{"compound": "1T-HfS₂", "space_group": "P3̄m1", "system": "substitutional Sn on the S site", "method": "DD-RSH-CAM", "distance from the Sn atom to its nearest neighbour, Hf (charge -1) [Å]": 2.90, "displacement of the Sn atom from the lattice site (charge -1) [Å]": 0.60, "distance from the Sn atom to its nearest neighbour, Hf (charge -2) [Å]": 2.83, "displacement of the Sn atom from the lattice site (charge -2) [Å]": 0.57}